First-principles data

- zincblende aluminium phosphide, sulfur dopant on a phosphorus site (SP), 1 in 16: MACE-MPA-0 (machine-learned potential) substitution energy -0.29 eV
- AlGa$_{2}$As$_{2}$Sb (space group P3m1), magnesium dopant on a gallium site (MgGa) (next to 1 As and 3 Sb), 1 in 8: DFT-PBE (remark: doubtful) substitution energy 0.33 eV
- Ge$_{5}$Si$_{7}$ (space group P1), antimony dopant on a germanium site (SbGe) (site 5 of 5), 1 in 10: DFT-PBE (remark: doubtful: it includes the strain energy of another functional's geometry) substitution energy 0.99 eV
- ZnHgCdTe$_{3}$ (space group P1), antimony dopant on a tellurium site (SbTe) (site 1 of 6), 1 in 18: DFT-PBEsol (remark: doubtful) substitution energy 1.20 eV
- ordered Ge$_{0.125}$Si$_{0.875}$ (space group R3), antimony dopant on a germanium site (SbGe), 1 in 4: DFT-r2SCAN substitution energy 0.65 eV
- cobalt blue (CoAl$_{2}$O$_{4}$), manganese dopant on a cobalt site (MnCo), 1 in 4: DFT-PBEsol (remark: doubtful) substitution energy -1.32 eV
- Hf$_{3}$CN$_{2}$ (space group P$\bar{3}$m1), phosphorus dopant on a carbon site (PC), 1 in 4: PET-MAD-S 1.6 (machine-learned potential) substitution energy 1.59 eV
- rocksalt tin monophosphide, bismuth dopant on a tin site (BiSn), 1 in 16: PET-OMat-S (machine-learned potential) substitution energy 0.34 eV
- Zr$_{2}$CSn MAX phase, chlorine dopant on a carbon site (ClC), 1 in 8: PET-MAD-S 1.6 (machine-learned potential) substitution energy 1.02 eV
- cubic BaSnO3 (space group Pm-3m), F substituting for O, 1 in 24: LAK (remark: doubtful: it includes the strain energy of another functional's geometry) substitution energy -0.19 eV
- PtIrO$_{4}$ (space group P$\bar{4}$2$_{1}$m), nitrogen dopant on an oxygen site (NO) (next to 1 Ir and 2 Pt), 1 in 16: DFT-PBE substitution energy 1.87 eV
- In$_{2}$Sc$_{6}$CN (space group Fm$\bar{3}$m), cadmium dopant on an indium site (CdIn), 1 in 8: DFT-PBE substitution energy 0.68 eV
- BiSnSbTe$_{4}$, aluminum dopant on a tin site (AlSn) in a sheet, 1 in 4: DFT-PBE substitution energy 0.45 eV
- α′-InAg$_{3}$, copper dopant on a silver site (CuAg), 1 in 24: DFT-PBEsol substitution energy 0.33 eV
- VTl$_{3}$Se$_{4}$ (space group I$\bar{4}$3m), phosphorus dopant on a selenium site (P$_{\mathrm{Se}}$), 1 in 16: MACE-MPA-0 (machine-learned potential) substitution energy 1.85 eV
- vanadium aluminum carbide MAX phase (space group P6$_{3}$/mmc), nitrogen dopant on a carbon site (N$_{\mathrm{C}}$), 1 in 8: PBE+rVV10L (remark: doubtful: it includes the strain energy of another functional's geometry) substitution energy -1.30 eV
- AuCu3Sn4 (space group P2/m), In substituting for Sn (next to 2 Au and 4 Cu), 1 in 16: vdW-DF (remark: doubtful: it includes the strain energy of another functional's geometry) substitution energy -0.11 eV
- ordered Zn$_{0.75}$Cd$_{0.25}$Se (space group P$\bar{4}$3m), magnesium dopant on a cadmium site (MgCd), 1 in 4: DFT-PBEsol (remark: doubtful: it includes the strain energy of another functional's geometry) substitution energy -1.19 eV
- MgSrSe$_{2}$ (space group R$\bar{3}$m), rubidium dopant on a strontium site (RbSr), under -1.5% of biaxial strain in the (0001) plane ({111} on the underlying cubic axes), 1 in 7: DFT-PBEsol substitution energy 3.27 eV
- AlIn$_{2}$N$_{3}$ (space group P3m1), germanium dopant on an aluminum site (GeAl), 1 in 4: DFT-PBEsol substitution energy 2.76 eV
- ordered Mg$_{0.5}$Cd$_{0.5}$S$_{0.25}$Te$_{0.75}$ (space group Pmm2), indium dopant on a cadmium site (InCd) (next to 4 Te), 1 in 8: MACE-MPA-0 (machine-learned potential) substitution energy 0.49 eV
- Ga4AsP3 (space group P-43m), Sb substituting for As, 1 in 4: PET-OMAD-S (machine-learned potential) substitution energy 0.72 eV
- InAlSb2 (space group R3m), Sn substituting for Sb (next to 3 Al and 1 In), 1 in 14: PET-OMAD-S (machine-learned potential) substitution energy 0.78 eV
- NiPtIr$_{2}$Si$_{4}$ (space group Pm), zinc dopant on an iridium site (ZnIr) (next to 2 Ir, 2 Ni and 6 Si), 1 in 8: PET-OMAD-S (machine-learned potential) substitution energy 1.83 eV
- silicon carbide (space group Imm2), indium dopant on a silicon site (InSi) (site 2 of 3), 1 in 15: DFT (LDA) (remark: doubtful: it includes the strain energy of another functional's geometry) substitution energy 2.23 eV
- ordered Ge$_{1.5}$Si$_{1.5}$N$_{4}$ (space group Cc), carbon dopant on a nitrogen site (CN) (site 4 of 8), 1 in 16: DFT-PBE substitution energy 2.49 eV
- VCdAgO$_{4}$ (space group Pnma), copper dopant on a silver site (Cu$_{\mathrm{Ag}}$), 1 in 4: DFT-PBE substitution energy 0.03 eV
- ordered W$_{0.5}$Mo$_{0.5}$SeTe (space group P3m1), bismuth dopant on a selenium site (BiSe) (site 1 of 4), 1 in 16: DFT-r2SCAN (remark: doubtful: it includes the strain energy of another functional's geometry) substitution energy 2.38 eV
- lithium chloride (space group Immm), selenium dopant on a chlorine site (SeCl), under +1.5% of biaxial strain in the (110) plane, 1 in 27: DFT-PBE (remark: doubtful: it includes the strain energy of another functional's geometry) substitution energy 3.50 eV
- In$_{2}$Sc$_{2}$YN$_{5}$ (space group R$\bar{3}$m), aluminum dopant on an indium site (AlIn), 1 in 6: DFT-PBEsol (remark: doubtful: it includes the strain energy of another functional's geometry) substitution energy -2.21 eV
- ordered MoS$_{0.75}$SeTe$_{0.25}$ (space group Pm), arsenic dopant on a selenium site (AsSe) (site 4 of 4), 1 in 8: r2SCAN+D3(BJ) substitution energy 1.47 eV
- ordered In$_{0.75}$Ga$_{0.25}$Se$_{0.5}$S$_{0.5}$ (space group P3m1), cadmium dopant on a gallium site (CdGa), under -3% of biaxial strain in the (0001) plane, 1 in 4: MACE-MPA-0+D3(BJ) (machine-learned potential) substitution energy 1.07 eV